Compound; Symmetry; Theory; Remark; Formation energy per atom [eV/atom]
ordered Mg0.2Hg0.4Zn0.4Te; C2221; PET-OMat-S (machine-learned potential); -; -0.42
AgAlZrSe4; I-4; r2SCAN; -; -0.95
ZrV2SiC4; P3m1; MS-PBEl; -; 0.03
Ca3Zn3Hg; Imm2; SOGGA11; doubtful: it includes the strain energy of another functional's geometry; -0.32
Sc2RuAu; Pm-3m; PET-OMAD-S (machine-learned potential); -; -0.73
La3Ru2Pb3; C2/m; r2SCAN+SOC; -; -0.56
La2Co; R-3m; vdW-DF-C09; doubtful: it includes the strain energy of another functional's geometry; -0.02
VMoPtNi; Pmmm; PBEsol; -; -0.30
CoNi2Cu3Al6; Pm; PBEsol; -; -0.45
H2InCl5; P1; SevenNet-l3i5+D3(BJ) (machine-learned potential); -; -0.84
TiMnS8; P422; r2SCAN; -; -0.38
Zr8Ir5RhNi2; Cm; PBEsol; -; -0.76